DFT results

Calculations on a lithium-on-aluminum substitution in wurtzite AlN (space group P63mc) (total magnetization (μB): 3 for q = +1, 2 for q = 0, metastable minimum for q = 0) with DD-r2SCAN (remark: the spin is unsure; such values missed their lab check) yield a photon energy of vertical emission on electron capture at charge +1, if radiative of 4.72 eV, a Franck-Condon photoionization energy for electron release from charge 0 of 6.41 eV, a vertical emission energy for radiative hole capture at charge state 0 of 0.24 eV and a vertical optical transition energy for hole ionization at q = +1 of 1.93 eV.
With HISS, we obtain for N on O's site in cubic Y2O3 (space group Ia-3) (net spin 1 μB at charge +4 and 2 μB at charge +3, in a metastable form at charge +3) (remark: it has rearranged away from the named sites; one charge is never the lowest (negative U); a lower electronic state was found; such values missed their lab check) a photon energy of vertical emission on electron capture at charge +4, if radiative of 1.84 eV and a Franck-Condon photoionization energy for electron release from charge +3 of 4.11 eV.
With r²SCAN, we obtain for a silver-on-aluminum substitution in alpha-Al2O3 (space group R-3c) (total magnetization (μB): 0 for q = +2, 1 for q = +1) (remark: such energies were too low in their lab check) a photon energy of vertical emission on electron capture at charge +2, if radiative of 5.95 eV and a vertical optical transition energy for hole ionization at q = +2 of 1.20 eV.
Calculations on Sc on Hf's site next to a vacancy of O in monoclinic HfO2 (space group P21/c) (on the O site with 4 Hf neighbours at a mean 2.20 Å, net spin 1 μB at charge 0 and 0 μB at charge -1, in a metastable form at charge 0) with HSE06 (remark: the host also self-traps holes; such energies were too low in their lab check) yield a vertical emission energy for radiative hole capture at charge state -1 of 3.01 eV and a vertical optical transition energy for hole ionization at q = 0 of 4.98 eV.
With r²SCAN, we obtain for the carbon interstitial in baddeleyite (ZrO2) (total magnetization (μB): 0 for q = +4, 1 for q = +3, metastable minimum for q = +3) (remark: one charge is never the lowest (negative U); the host also self-traps holes; such energies were too low in their lab check) a vertical emission energy for radiative hole capture at charge state +3 of 0.37 eV and a vertical optical transition energy for hole ionization at q = +4 of 3.64 eV.
With HSE06, we obtain for a vacancy of N next to interstitial H in β-Si3N4 (space group P63/m) (on the N site with 3 Si neighbours at a mean 1.74 Å, net spin 1 μB at charge -1 and 0 μB at charge -2, in a metastable form at charge -1) (remark: one charge is never the lowest (negative U); such energies were too low in their lab check) a photon energy of vertical emission on electron capture at charge -1, if radiative of 1.41 eV, a Franck-Condon photoionization energy for electron release from charge -2 of 3.42 eV, a vertical emission energy for radiative hole capture at charge state -2 of 2.34 eV and a vertical optical transition energy for hole ionization at q = -1 of 4.35 eV.
With HSE06, we obtain for substitutional cadmium in diamond cubic Si (space group Fd-3m) (total magnetization (μB): 2 for q = 0, 1 for q = -1) (remark: the spin is unsure; such energies were too low in their lab check) a photon energy of vertical emission on electron capture at charge 0, if radiative of 0.53 eV, a Franck-Condon photoionization energy for electron release from charge -1 of 0.77 eV, a vertical emission energy for radiative hole capture at charge state -1 of 0.36 eV and a vertical optical transition energy for hole ionization at q = 0 of 0.61 eV.
With DD-r2SCAN, we obtain for the complex formed by the hydrogen interstitial and substitutional boron in C (space group Fd-3m) (total magnetization (μB): 1 for q = -1, 0 for q = -2) (remark: the pair isn't bound at some charges; such values missed their lab check) a photon energy of vertical emission on electron capture at charge -1, if radiative of 0.21 eV, a Franck-Condon photoionization energy for electron release from charge -2 of 0.53 eV, a vertical emission energy for radiative hole capture at charge state -2 of 5.06 eV and a vertical optical transition energy for hole ionization at q = -1 of 5.38 eV.
With HSE06, we obtain for a chromium-on-titanium substitution in anatase (TiO2) (total magnetization (μB): 2 for q = +2, 1 for q = +1) (remark: the same atoms are lower as another defect; the spin is unsure; such energies were too low in their lab check) a photon energy of vertical emission on electron capture at charge +2, if radiative of 1.59 eV.
With HSE06, we obtain for N on O's site next to a vacancy of Ga in beta-Ga2O3 (space group C2/m) (on the Ga site with 4 O neighbours at a mean 1.84 Å and the O site with 3 Ga neighbours at a mean 1.87 Å, net spin 0 μB at charge +2 and 1 μB at charge +1) (remark: one charge is never the lowest (negative U); the same atoms are lower as another defect; it has rearranged away from the named sites; the host also self-traps holes; such energies were too low in their lab check) a vertical emission energy for radiative hole capture at charge state +1 of 0.98 eV.